DFT results

otherwise clean 2×1-reconstructed Si(001) with the first atom's dimer partner replaced by one Ga atom, reaction H* + H* → H2(g) (recombinative desorption) at neighbouring atoms of two dimers in one row (Si-H and Si-H), 2.36 nm² surface cell by rev-vdW-DF2//r2SCAN+rVV10 (remark: r2SCAN+rVV10 missed its lab check on barriers; a bare dimer is flat rather than buckled in some state) → activation energy Ea 1.98 eV, reverse barrier from the adsorbed products 0.02 eV
amorphous InGaZnO4 with 6.9 OH per nm², reaction [C6H6N]* + HfCl4 → Cl* + [C6H6N]HfCl3 at a full inhibitor layer of aniline (bound by aniline + OH* → C6H6N* + H2O; 4.3 per nm²), 1.16 nm² cell by rev-vdW-DF2//r2SCAN+rVV10 (remark: not checked against measurements; one patch of a glass that a learned potential made; the slab has a lower form) → apparent barrier (transition state vs. separated reactants) 0.74 eV, reaction barrier from the adsorbed state 1.18 eV, reaction energy from the separated reactants to the adsorbed products 0.56 eV, reaction energy from the separated reactants to the separated products 0.30 eV
H₂* + F* → HF* + H* on Mo(110) predosed to 10.7 F per nm², surface cell area 1.12 nm² by optB88-vdW//rev-vdW-DF2 (remark: the same calculation in rev-vdW-DF2 missed its lab check on clean surfaces' barriers; the layer has a lower arrangement that the search missed; the clean surface's value is doubtful) → change in apparent activation energy relative to the clean surface, both measured from the gas phase 0.61 eV
the gas-phase dissociation CuF(OH) → Cu(OH) + F by CCSD(T)//ωB97X-D3(BJ) (remark: not checked against measurements) → bond strength (BDE, 0 K) 3.81 eV